DFT results

Task: estimate the r²SCAN result for orthorhombic BaMgLa₂O₅ in Immm (remark: doubtful).
Answer: hole conductivity effective mass (directional harmonic mean) 2.034 m_0

Task: estimate the r2SCAN+D3(BJ) result for tetragonal MgCu₂F₁₂ in P-4m2.
Answer: hole conductivity effective mass (directional harmonic mean) 1.946 m_0

Task: estimate the r²SCAN result for rhombohedral CdSrPBr in R3m.
Answer: hole conductivity effective mass (directional harmonic mean) 0.366 m_0, elastic stiffness constant C11 80.10 GPa, elastic stiffness constant C12 21.26 GPa, elastic stiffness constant C13 6.59 GPa and elastic stiffness constant C33 24.20 GPa

Q: What does GGA-PBEsol give for monoclinic Rb₃NaAu₂As₂ in Pm (remark: doubtful)?
A: The hole conductivity effective mass (directional harmonic mean) is 1.442 m_0.

Task: estimate the r²SCAN result for rhombohedral Mg₂Zn₂S₃Te in R3m.
Answer: hole conductivity effective mass (directional harmonic mean) 0.430 m_0

Q: What does DFT-LDA give for triclinic C₁₄H₁₂F₁₂I₂N₂ in P-1 (6 GPa) (remark: doubtful)?
A: The hole conductivity effective mass (directional harmonic mean) is 2.194 m_0.

Task: estimate the PBEsol+D3(BJ) result for ZnTe (strained +3.6% in shear between [110] and [001]).
Answer: hole conductivity effective mass (directional harmonic mean) 0.202 m_0, elastic strain energy 3.655 meV atom⁻¹ and shear stress σ_s 1.204 GPa
Measurements on unstrained ZnTe (zincblende, F-43m) find a hole mass of 0.6 m_e.

Q: What does rVV10 give for orthorhombic PbSnS₂ in Amm2?
A: The hole conductivity effective mass (directional harmonic mean) is 0.214 m_0.

Task: estimate the rVV10 result for monoclinic C₅FeS₅ in C2/c.
Answer: hole conductivity effective mass (directional harmonic mean) 1.869 m_0

Q: What does r²SCAN give for hexagonal LiCa₂AgP₂ in P-6m2?
A: The hole conductivity effective mass (directional harmonic mean) is 0.165 m_0, the shear modulus (VRH average) is 40.34 GPa, the Young's modulus E in the Hill approximation is 99.20 GPa, the elastic stiffness constant C11 is 140.3 GPa and the elastic stiffness constant C12 is 51.27 GPa.

Task: estimate the GGA-PBEsol result for monoclinic Lu₂AlNbO₇ in Cm ((001) plane strained biaxially by +1.6%) (remark: doubtful).
Answer: hole conductivity effective mass (directional harmonic mean) 3.517 m_0

Q: What does v2-sregTM give for tetragonal GaScAl₂N₄ in I-4m2?
A: The hole conductivity effective mass (directional harmonic mean) is 0.441 m_0.

Q: What does r²SCAN give for Ba2In2O5 in Ima2 (+1% biaxial strain in the (001) plane) (remark: doubtful)?
A: The hole conductivity effective mass (directional harmonic mean) is 0.737 m_0.

Q: What does GGA-PBEsol give for monoclinic K₂AgAsSeS₃ in Cm (remark: doubtful)?
A: The hole conductivity effective mass (directional harmonic mean) is 1.488 m_0.

Q: What does SG4 give for rhombohedral Cu₃AuS₂ in R32?
A: The hole conductivity effective mass (directional harmonic mean) is 1.173 m_0, the elastic stiffness constant C11 is 117.8 GPa, the elastic stiffness constant C12 is 91.40 GPa, the elastic stiffness constant C13 is 35.02 GPa and the elastic stiffness constant C33 is 93.62 GPa.

Task: estimate the r²SCAN result for trigonal Mg₂Hg₃ZnS₆ in P3m1 (0.5 GPa).
Answer: hole conductivity effective mass (directional harmonic mean) 0.392 m_0

Q: What does r²SCAN give for tetragonal CaAl₂Te₄ in P-42m (remark: doubtful)?
A: The hole conductivity effective mass (directional harmonic mean) is 0.870 m_0.

Q: What does r²SCAN give for rhombohedral BiFeO3 in R3c (-2% biaxial strain in the (11-20) plane) (remark: doubtful)?
A: The hole conductivity effective mass (directional harmonic mean) is 1.393 m_0.

Q: What does AM05 give for monoclinic Ag₄Ge₂S₄TeSe in Cm ((001) plane strained biaxially by +1%)?
A: The hole conductivity effective mass (directional harmonic mean) is 0.196 m_0.

Task: estimate the GGA-PBEsol result for rhombohedral Cu₂AlInO₄ in R-3m (remark: doubtful: two programs disagree under PBEsol).
Answer: hole conductivity effective mass (directional harmonic mean) 2.230 m_0

Q: What does HLE17 give for CSe2 in P42/mnm (remark: doubtful)?
A: The hole conductivity effective mass (directional harmonic mean) is 2.408 m_0.

Task: estimate the r²SCAN result for Al4SnSiS2 in I-4.
Answer: hole conductivity effective mass (directional harmonic mean) 0.412 m_0

Task: estimate the GGA-PBEsol result for CaIn2SiO6 in Cc (at 2 GPa) (remark: doubtful).
Answer: hole conductivity effective mass (directional harmonic mean) 2.345 m_0

Q: What does GGA-PBEsol give for monoclinic Cs₄Li₃AgTi₂Te₈ in C2 ((001) plane strained biaxially by -2%)?
A: The hole conductivity effective mass (directional harmonic mean) is 0.750 m_0, the elastic strain energy is 2.708 meV atom⁻¹ and the average in-plane stress (tensile positive) is -0.602 GPa.